Computed values

Q: What does r2SCAN+D4 give for monoclinic aluminum niobate?
A: The net magnetic moment μ is 0.0 μ_B/atom.

Q: What does DFT (r2SCAN) give for KNaTlPO4 (P2_1/m)?
A: The net magnetic moment μ is 0.0 μ_B/atom.

Task: estimate the r2SCAN+rVV10 result for Pb2O(IO3)2 (Pc).
Answer: net magnetic moment μ 0.0 μ_B/atom

Task: estimate the r2SCAN+rVV10 result for Ge7Se6Br2 (R3m).
Answer: net magnetic moment μ 0.0 μ_B/atom